Cu₅Ge (R32, #155) | DFT-r2SCAN | bare Drude plasma energy 6.39 eV | lowest plasmon frequency 14.46 eV | plasmonic quality factor −ε1/ε2 at 633 nm 1.1 | absorptance averaged over the solar spectrum in the opaque limit 25 % | T_lum (film thickness 10 nm) 28 % | hyperbolic spectral bandwidth Δ(ħω) 0.00 eV
YNiCu₃ (Cmcm, #63) | DFT-r2SCAN | bulk resistivity times mean free path along the axis where the product is largest 15.9 ×10⁻¹⁶ Ω m²